Calculated properties

According to PBEsol, the (11-20) surface of YbPt2B (P6222) (8.9 Å film) has a density of states within about 0.2 eV of the Fermi energy of 4.403 states/eV per atom. At the r2SCAN level, the (110) facet of Ag<sub>5</sub>CaLa<sub>4</sub> (P4/mmm, tetragonal) (7.8 Å slab) shows a surface energy of 0.80 J/m^2. According to r2SCAN, a nickel substitutional on boron (Ni<sub>B</sub>) in chalcopyrite BCuS<sub>2</sub> (1/10 substitution) has a substitution energy E<sub>sub</sub> of 0.37 eV. According to BLYP, the (10-10) facet of Au<sub>3</sub>Cu<sub>2</sub>In<sub>3</sub>Pd (P-62m, hexagonal) (6.6 Å slab) (remark: doubtful: it includes the strain energy of another functional's geometry) has a surface energy of 0.44 J/m^2. According to optPBE-vdW, an iridium substitutional on germanium (Ir<sub>Ge</sub>) in Co<sub>7</sub>Ge<sub>6</sub>Ti<sub>4</sub> (Im-3m, cubic) (1/12 substitution) (remark: doubtful: it includes the strain energy of another functional's geometry) has a substitution energy E<sub>sub</sub> of 0.60 eV. At the SevenNet-0 (machine-learned potential) level, the (11-20) facet of CuNiSiSr (R3m, rhombohedral) (8.1 Å slab) shows a surface energy of 0.88 J/m^2. According to r2SCAN+D3(BJ), an antimony substitutional on sulfur (Sb<sub>S</sub>) (next to 3 Mo) in MoSSe<sub>3</sub>Ta (P3m1, trigonal) (1/6 substitution) has a density of states within about 0.4 eV of the Fermi energy of 0.471 states/eV per atom. According to SCAN+rVV10, the (100) facet of Be<sub>2</sub>P<sub>4</sub>SiSn (I-4, tetragonal) (10.5 Å slab) has an ionization potential of 5.13 eV. At the r2SCAN+D3(BJ)+SOC level, the (110) facet of Sb<sub>4</sub>V<sub>5</sub> (I4/m, tetragonal) (20.7 Å slab) shows a density of states within about 0.2 eV of the Fermi energy of 0.672 states/eV per atom. At the r2SCAN+SOC level, the (110) facet of MoNb<sub>2</sub>Zn (P4/mmm, tetragonal) (4.6 Å slab) shows a work function φ of 4.68 eV. According to MS0, Au<sub>5</sub>CuMn (P4/mmm, tetragonal) has a density of states within about 0.4 eV of the Fermi energy of 0.245 states/eV per atom, a spin polarisation near the Fermi level of -3.95 % and a max. atomic spin moment m<sub>s</sub> of 4.329 μ_B. At the TASK level, Be substituting for C in MgC2 (P42/mnm) (1 in 32) shows a computed largest spacing between adjacent energy levels near the Fermi level of 2.085 eV and a computed E<sub>gap</sub> (HOMO-LUMO) of 2.085 eV. According to PBEsol, CuGa<sub>4</sub>Ni<sub>2</sub>Y (R-3m, rhombohedral) has a bulk modulus B of 113 GPa. According to r2SCAN, a neutral silver antisite on the chromium site (Ag<sub>Cr</sub>) in AgCl<sub>6</sub>CrRb<sub>2</sub> (Fm-3m, cubic) (supercell of 40 atoms) (remark: doubtful) has a net spin magnetization integrated over the cell of 9.001 μ_B. According to r2SCAN, a thallium substitutional on aluminum (Tl<sub>Al</sub>) (site 2 of 3) in Al<sub>4</sub>MnPt<sub>3</sub>Y<sub>2</sub> (C222, orthorhombic) (1/12 substitution) has an a of 5.885 angstrom, a length of lattice vector b of 5.884 angstrom, a cell length c of 10.80 angstrom, an average bond length at the dopant site (4 nearest neighbors) of 2.726 angstrom and a relative change in mean atomic volume of 1.748 %. At the PBEsol+DMFT level, the (10-10) facet of Fe<sub>3</sub>PW<sub>2</sub> (P6<sub>3</sub>/mmc, hexagonal) (8.2 Å slab) shows a maximum dynamically screened moment of a d shell in the paramagnetic state of 1.800 μ_B, a maximum instantaneous local moment of a d shell of 2.335 μ_B and a quasiparticle mass enhancement 1/Z of 2.352. According to r2SCAN, a chlorine substitutional on oxygen (Cl<sub>O</sub>) (site 1 of 2) in O<sub>5</sub>Rb<sub>4</sub>Rh (I4, tetragonal) (1/15 substitution) has an a of 8.498 angstrom, a cell length c of 5.758 angstrom, an average distance from the dopant site to its nearest neighbor of 2.581 angstrom and a relative change in mean atomic volume of 5.096 %. According to r2SCAN+SOC, a neutral Ba vacancy in Ba2MgCu2 (P4/mbm) (40-atom cell, from the pure elements) (remark: doubtful: it includes the strain energy of another functional's geometry) has an energy of formation of 1.52 eV. At the rev-vdW-DF2 level, a two-dimensional (2D) nanosheet of MoS<sub>6</sub>W<sub>2</sub> (Cm, monoclinic) (1-layer-thick film) shows a cleaving energy of 0.37 J/m^2. According to LDA, a two-dimensional (2D) nanosheet of PSYZn (R-3m, rhombohedral) (2-layer-thick film) has an electron affinity of 5.36 eV. At the PET-OMat-S (machine-learned potential) level, the (110) surface of Mg4ZrZn5 (P4/mmm) (4.5 Å film) shows a surface energy of 0.78 J/m^2. According to PBEsol+D3, AgAs<sub>2</sub>CuIn<sub>4</sub>Te<sub>4</sub> (C222, orthorhombic) has a computed electronic band gap of 0.00 eV. According to HSE06, Sr2SiO4 (P21/m) has a shortest interatomic contact of 1.635 angstrom. According to r2SCAN, the (10-10) surface of LaPdCd (P-62m) (13.2 Å film) has a work function φ of 2.89 eV.